Calculated properties

Crystal  Symmetry  System  Theory  Result
ordered Hf1.5Zr0.5N  No. 12  -  HSE  density of states within about 0.4 eV of the Fermi level 0.505 states/eV per atom
W2N3  -  sheet  r²SCAN  density of states within about 0.4 eV of the Fermi level 0.352 states/eV per atom
LiCa2RuO6  P21/c  neutral Li vacancy, 40-atom cell  r²SCAN+rVV10  density of states within about 0.4 eV of the Fermi level 0.343 states/eV per atom; spin polarisation near the Fermi level 64.96 %; net spin moment of the cell 2.998 μB; largest spin moment on one atom 0.465 μB
YNi3Cu2  P6/mmm  Au substituting for Cu, 1 in 12  rev-vdW-DF2  density of states within about 0.4 eV of the Fermi level 0.787 states/eV per atom
ordered SnPtS1.5Se2.5  No. 156  gallium on the platinum site (next to 6 Se), on 1 of 6 sublattice sites  rVV10  density of states within about 0.4 eV of the Fermi level 0.240 states/eV per atom
NiCu5Se8  No. 216  -  GGA-PBEsol  density of states within about 0.4 eV of the Fermi level 0.757 states/eV per atom
ordered RhNiAs0.5P0.5  No. 99  platinum on the rhodium site (next to 1 P), on 1 of 8 sublattice sites  vdW-DF-C09  density of states within about 0.4 eV of the Fermi level 0.296 states/eV per atom
LaRhIn  P31m  -  r²SCAN+SOC  density of states within about 0.4 eV of the Fermi level 0.708 states/eV per atom
ordered Hf0.5Ti2.5Rh4In  No. 10  -  GGA-PBEsol  density of states within about 0.4 eV of the Fermi level 0.834 states/eV per atom
BiZr2As  No. 194  magnesium on the bismuth site, on 1 of 8 sublattice sites  r²SCAN+SOC  density of states within about 0.4 eV of the Fermi level 0.436 states/eV per atom
In3CuPd12  No. 123  tin on the indium site (site 1 of 2), on 1 of 6 sublattice sites  r²SCAN-L  density of states within about 0.4 eV of the Fermi level 0.746 states/eV per atom
SnHf2Sb3  No. 115  neutral antimony-site vacancy (5-fold site), 24-atom supercell  r²SCAN  density of states within about 0.4 eV of the Fermi level 0.333 states/eV per atom
Ga2CuMg6  No. 189  -  r²SCAN  density of states within about 0.4 eV of the Fermi level 0.357 states/eV per atom
Cu2Au4Ba3  No. 12  lithium on the copper site, on 1 of 6 sublattice sites  GGA-PBEsol  density of states within about 0.4 eV of the Fermi level 0.440 states/eV per atom
CuPd9Zr2  No. 123  -  r²SCAN  density of states within about 0.4 eV of the Fermi level 0.611 states/eV per atom
Pd3NiPt4Mg  No. 42  -  HSE  density of states within about 0.4 eV of the Fermi level 0.479 states/eV per atom; spin polarisation near the Fermi level -7.76 %; largest spin moment on one atom 1.413 μB